First-principles data

| Formula | Symmetry | System | Functional | Remark | Result |
|---|---|---|---|---|---|
| FeRh2Al | P4/mmm | - | PET-OMat-S (machine-learned potential) | - | formation energy per atom -0.6 eV/atom |
| monoclinic HgZnSn2Sb4 | C2 | - | DFT (PBEsol) | - | volume 33 Å^3/atom |
| hexagonal ordered TiSe1.5Te0.5 | P-6m2 | - | DFT (PBEsol) | - | mean density of states in a window of roughly ±0.4 eV centred on EF 0.654 states/eV per atom |
| CuAl2-type FeGe2 | - | - | PET-OMat-S (machine-learned potential) | - | volume 15 Å^3/atom |
| orthorhombic CaLaLiSSe2 | Cmcm | - | hybrid DFT (HSE06) | - | calculated direct band gap 2.654 eV |
| orthorhombic HfScRu | Pmmm | - | DFT (PBEsol) | - | mean density of states in a window of roughly ±0.4 eV centred on EF 0.801 states/eV per atom |
| trigonal Ta2WSiC4 | P3m1 | biaxial ε∥ = +2.25%, (0001) plane | PET-MAD-S 1.6 (machine-learned potential) | - | strain energy 13.74 meV per atom; average in-plane stress (σxx + σyy)/2 (tensile > 0) 7.374 GPa |
| cubic CaLi | Pm-3m | - | HSE12s+SOC | - | mean density of states in a window of roughly ±0.2 eV centred on EF 0.686 states/eV per atom; ⟨vF⟩ 7.380 10⁵ m/s; G_Hill 8.61 GPa; polycrystalline Young's modulus (Hill) 21.93 GPa; elastic constant C11 23.89 GPa; elastic constant C12 12.26 GPa |
| Rb2Ag2ZrSe4 | C222 | at 4 GPa | LAK | - | photon energy at which the absorption coefficient reaches 10 μm⁻¹ 2.958 eV; reflectivity at 589 nm 20.07 %; refractive index at 589 nm 2.623; extinction coefficient k at 589 nm 0.000; refractive index at 193 nm 1.962; extinction coefficient k at 193 nm 1.225 |
| rhombohedral SrBi2PbO6 | R3 | - | BEEF-vdW | doubtful | average electron effective mass 3.73 m_0 |
| C4H16Cl4FeN2 | P21/c | at 0.5 GPa | DFT-LDA | - | largest single-site spin moment (m_max) 3.275 Bohr magnetons |
| tetragonal Dy4SiSe3 | I4/mmm | - | PET-OMat-S (machine-learned potential) | - | volume 24 Å^3/atom |